Calculated properties

r2SCAN on r2SCAN+rVV10 geometries run on amorphous InGaZnO4, reaction In-O + H2O → In-OH + H-O of one molecule with one In-O bond, at one 2.19 Å bond picked as typical, with the attacked In bonded to 6 O, and the leaving O to 4 In at angles of 108°, 112° and 139° to the bond (remark: not checked against measurements; a learned potential made the glass; other bonds change too; the search is unsure in glasses with a metal) finished: pre-reactive complex energy relative to the separated reactants (free molecule and empty glass) = 0.43 eV
ωB97M-V//ωB97X-D3(BJ) run on gaseous Cu(acac)(OH2), name: (acetylacetonato)(aqua)copper (remark: not checked against measurements; the double hybrid and the other functionals disagree) finished: vertical IP = 7.41 eV
r2SCAN+rVV10 run on N2H4 adsorbed on fluorinated wurtzite ZnO(10-10), with 11.9 F per nm², coverage 0.75 per nm², intact (remark: the surface is metastable, as it has a lower form; a bond of the surface opens) finished: shortest N_ads–Zn_surf bond distance = 2.03 Å, N-H(ads)···F hydrogen bond length (shortest, H···F) = 1.91 Å, largest-magnitude change in N-H bond length on adsorption (signed) = 0.011 Å, largest N-N bond length change upon adsorption = 0.009 Å
rev-vdW-DF2 run on Ru(C6H6)(chd) adsorbed on Ru(0001), chd: 1,3-cyclohexadiene (remark: this method missed its lab check on binding energies) finished: harmonic Gibbs free energy of adsorption at 10 Pa and 200 °C = -0.45 eV, harmonic Gibbs free energy of adsorption at 10 Pa and 300 °C = -0.17 eV, harmonic Gibbs free energy of adsorption at 10 Pa and 400 °C = 0.10 eV
PBEsol on r2SCAN+rVV10 geometries run on a free-standing (101) film of 4 cation layers cut from anatase (I41/amd) TiO2, 2×1 cell, with 4 HF taken up on each face per 39 Å² cell (remark: not checked against measurements; these methods wrongly put other TiO2 phases below rutile) finished: ΔE vs. bulk rutile (P42/mnm) + free HF at 0 K = -401.0 meV per cation, bulk energy difference ΔE (parent crystal minus P42/mnm rutile) = -63.4 meV per cation
ωB97M-V//PBE0-D3(BJ) run on the gas-phase reaction InMe2(O2CH) → InHMe2 + CO2 (remark: not checked against measurements) finished: enthalpy change of the reaction at 298 K = 113.6 kJ mol⁻¹, Δ_rG (298 K, 1 bar) = 70 kJ mol⁻¹, Δ_rG (500 K, 1 bar) = 39 kJ mol⁻¹, Δ_rG (700 K, 1 bar) = 9 kJ mol⁻¹
ωB97M-V//ωB97X-D3(BJ) run on gaseous CH2ICH2 (remark: not checked against measurements) finished: adiabatic EA with the anion optimized to a complex of weakly interacting fragments = 3.34 eV
r2SCAN+rVV10//rev-vdW-DF2 run on CH₃ coadsorbed with acac on Rh(111) (acac preadsorbed at 1.3 nm⁻²), 1.57 nm² cell, acac: acetylacetonate (remark: the same calculation in rev-vdW-DF2 missed its lab check on clean surfaces; the slab's lower magnetic state isn't used) finished: E_ad (negative = bound) = -2.05 eV
r2SCAN+rVV10 run on adsorbate-free Cu(111), surface Cu atom (bonded to 9 Cu, and to O of the adsorbate; 0.1 Å above the adsorbate-free surface's top heavy atom; one of 6 alike) beside intact adsorbed RuO4, coverage 1.14 per nm² finished: minimum bond distance r_min(Cu–Cu) = 2.45 Å, longest Cu-Cu bond distance = 2.61 Å, surface–adsorbate Cu–O bond length = 1.98 Å
r²SCAN run on amorphous indium zinc oxide with an atomic In:Zn ratio of 5:1, O atom (bonded to 4 In at 2.16 to 2.29 Å), defect-free, quenched sample 2 (remark: such values missed their lab check; a learned potential made the glass; the sign means little, as η is near 1) finished: ¹⁷O quadrupole coupling constant (C_Q) = 1.46 MHz, η_Q = 0.92
HSE06 run on baddeleyite-type hafnium dioxide, Mg on the Hf site (MgHf), net spin 2 μB at charge +2 and 1 μB at charge +1 (remark: the same atoms are lower as another defect; such energies were too low in their lab check) finished: E_em for electron capture at q = +2 (vertical, if radiative) = 4.33 eV
ωB97M-V//ωB97X-D3(BJ) run on gas-phase ion-pair formation e⁻ + ZrCpMe2 → ZrMe2⁺ + Cp⁻ + e⁻ (remark: not checked against measurements) finished: 0 K thermochemical threshold energy = 8.96 eV
optB88-vdW//rev-vdW-DF2 run on SiHF₂* → SiF₂* + H* step on ruthenium/silicon-terminated CsCl-type RuSi(110) (remark: the same calculation in rev-vdW-DF2 missed its lab check) finished: reaction barrier measured from the adsorbed reactant = 0.50 eV
r2SCAN+rVV10 run on Al,F-codoped t-Hf₀.₅Zr₀.₅O₂ (P42/nmc) with 3.12% Al on the cation sublattice and 1.56% F on the anion sublattice, stress-free, one quasi-random Zr16Hf15AlO63F cell finished: volume per cation site = 33.23 Å^3
r2SCAN+rVV10 run on antipolar orthorhombic Pbca ZrO₂ with an indium cation fraction of 12.5% and a compensating oxygen-vacancy concentration of 3.12% of O sites, stress-free, one quasi-random Zr28In4O62 cell (remark: not checked against measurements) finished: pseudocubic short-axis length = 5.057 Å, intermediate pseudocubic lattice constant = 5.110 Å, longest pseudocubic lattice constant = 5.256 Å
CCSD(T)//ωB97X-D3(BJ) run on process WF(OH)(g) + e⁻ → W(OH)(g) + F⁺(g) + 2e⁻ (remark: not checked against measurements; a ground state's spin is unsure) finished: 0 K thermochemical threshold energy = 23.61 eV
transition-state theory on optB88-vdW//r2SCAN+rVV10 (no better than guessing on published processes) run on bare buckled-dimer Si(100)-p(2×2) vs a-SiO₂ (4.1 OH/nm²), initial uptake of SiH3Cl with no inhibitor, precursor at 10 Pa (remark: r2SCAN+rVV10 missed its lab check on sticking probabilities; first steps on ideal surfaces, not a film's selectivity; one patch of a glass that a learned potential made; the slab has a lower form; this approach missed its lab check on selectivity) finished: log10[r_uptake(bare Si)/r_uptake(SiO₂)] at 400 °C = 5.8, log10[r_uptake(bare Si)/r_uptake(SiO₂)] at 500 °C = 5.0, log10[r_uptake(bare Si)/r_uptake(SiO₂)] at 600 °C = 3.7
HSE06 run on C on Sb's site in free-standing monolayer antimonene (buckled honeycomb) (remark: such values missed their lab check) finished: charge-state transition level (+1/0) referenced to the VBM = -0.18 eV, charge-state transition level (+1/0) under the CBM = 1.98 eV, CTL (+1/0) w.r.t. vacuum = -5.42 eV, charge-state transition level (0/-1) referenced to the VBM = 1.52 eV, charge-state transition level (0/-1) under the CBM = 0.28 eV, CTL (0/-1) w.r.t. vacuum = -3.72 eV
RPBE on rescaled r2SCAN geometries run on tantalum metal (Im3̄m), substrate-free layer, 0.5 nm thick, parallel to the (100) plane, 3 atomic layers, 300 K, current along [001] (remark: not checked against measurements) finished: ballistic conductance per unit width = 7.00 G₀/nm, ballistic Landauer conductance per cross-sectional area G/A = 1.08 ×10¹⁵ S/m², specific ballistic conductance (G/A) divided by its bulk value = 0.621, (σ/τ)/(σ/τ)_bulk at equal constant τ = 0.582
PBE0-D3(BJ)//ωB97X-D3(BJ) run on gaseous InHCl2, name: dichlorohydridoindium (remark: not checked against measurements) finished: vertical IP = 10.96 eV, adiabatic ionisation potential (AIP) = 10.35 eV, electron affinity at the fixed neutral geometry = 0.49 eV, electron affinity E(optimized neutral) − E(optimized anion) = 1.73 eV, negative-ion vertical detachment energy = 2.74 eV
r²SCAN run on zirconium diboride (P6/mmm), AlB2-type structure, in shear on (10-10) along [0001], other stresses relaxed finished: relative volume change at 1.4% shear strain = 0.0 %, relative volume change at 3.5% shear strain = 0.1 %, relative volume change at 7% shear strain = 0.5 %, relative volume change at 10.5% shear strain = 1.1 %, relative volume change at 14% shear strain = 2.0 %, relative volume change at 17.5% shear strain = 3.1 %
HSE06 ΔSCF on r2SCAN geometries run on α-quartz silicon dioxide (P3₂21), Ge on the Si site adjacent to an O monovacancy (GeSi–VO), charge +2, atom: Ge with 3 O at 1.67 to 1.69 Å, part of the defect (remark: such values missed their lab check; an unsure alignment) finished: Ge 2p core-level shift with respect to Ge_Si in the 0 charge state = 3.13 eV
PBEsol run on RP-phase Ba₂ZrO₄, stress-free, space group P42/ncm, the ideal Ruddlesden-Popper cell's axes a ≤ b, single domain at 0 K and fixed strain (remark: not checked against measurements; functionals give different space groups) finished: secant permittivity along b between ±1 MV/cm = 50.7, induced polarisation along the b axis at 1 MV/cm = 4.40 μC/cm², volumetric capacitive energy density at 1 MV cm⁻¹ along b = 2.23 J/cm³
RPBE run on hcp Zn (P63/mmc) finished: unit cell dimension a = 2.6749 Å, c-axis length = 5.1679 Å [observed: a = 2.66, c = 4.94 Å (hexagonal)]
B2GP-PLYP-D3(BJ)//ωB97X-D3(BJ) run on the gas-phase dissociation SbOF3 → SbF3 + O (remark: not checked against measurements) finished: dissociation energy at 0 K = 1.89 eV
r2SCAN+rVV10 run on clean tungsten (110) surface, reaction Mo(NtBu)2(NMe2)2 → Mo(NtBu)(NMe2)2* + NtBu* (Mo(NtBu)2(NMe2)2 = bis(tert-butylimido)bis(dimethylamido)molybdenum) at a full inhibitor layer of butylphosphonic acid (bound by BuPO3H2 → PC4H10O3* + ½ H2; 5.4 per nm²), less one molecule per cell,, 1.48 nm² cell (remark: not checked against measurements; a surface atom is drawn up, over an unknown barrier; the reference layer relaxed to a lower form; the top may be a constrained point on the way into the layer) finished: energy of the transition state with respect to the separated reactants = 9.29 eV, E_TS(inhibited) − E_TS(uninhibited), each at its best site = 14.47 eV
r2SCAN + one-dimensional multiphonon theory with HSE06 coupling run on 4H-silicon carbide, vanadium on the Si site, on the quasi-cubic site of Si, net spin 0 μB at charge +1 and 1 μB at charge 0 (remark: other routes probably dominate; such values missed their lab check badly, and real capture can be far faster) finished: direct multiphonon electron capture cross-section at room temperature, charge state +1 = 9.1e-21 cm²
r2SCAN on r2SCAN+rVV10 geometries run on hydrogenated amorphous silicon-carbon alloy (a-SiC:H) with 42 at.% H (model composition Si₄₀C₄₄H₆₀), one Xe atom, at one cell's bottleneck, centred 1.45 Å from the nearest atom of the undisturbed glass, closest contact Xe to H 2.53 Å (remark: not checked against measurements; the glass is a bond-switching model) finished: activation energy of permeability (peak of the lowest-barrier path across the glass, gas-phase reference) = 2.56 eV, diffusion activation energy E_D (maximum along the most favourable pathway through the glass, measured from the most stable site) = 2.07 eV
r2SCAN+rVV10 run on Ge(001)-(2×1):H surface, apart from the reacting sites, reaction GeCl2(g) → GeCl2* (addition to dangling bonds; the Ge atom bridges the two sites) at the two atoms of one dimer (bare Ge and bare Ge), 2.56 nm² cell (remark: not checked against measurements; one of the step's bonds has already formed) finished: adsorption energy of the reactant before it reacts (negative values mean binding) = -1.29 eV
r2SCAN+rVV10 run on Si(100)-(2×1), with one F on each dimer atom, etch step (*Si)2(*SiF)Si• + SF6(g) → (*Si)2(*SiF)SiF + SF5(g) (the dangling bond taking F from SF6), 1.18 nm² cell finished: product-state length of the new Si-F bond = 1.60 Å
r2SCAN+rVV10//rev-vdW-DF2 run on HCOOH(ads) → CHOH(ads) + O(ads) on Mo(110) at an O precoverage of 6.2 nm⁻², 1.12 nm² cell (remark: the same calculation in rev-vdW-DF2 missed its lab check on clean surfaces' barriers; the barrier may be too high, as the path starts above the reactants' lowest state; any barrier to entering the layer is left out) finished: energy of the activated complex relative to the reactant in the gas phase = -1.05 eV
r2SCAN+rVV10 run on Ca-Ge co-doped wurtzite AlN with 8.33% Ca and 8.33% Ge on the cation sites, stress-free, one quasi-random Al40Ca4Ge4N48 cell, lowest unconstrained path found for polarization reversal in 48 formula units (remark: not checked against measurements) finished: barrier height for polarization switching = 79.3 meV per formula unit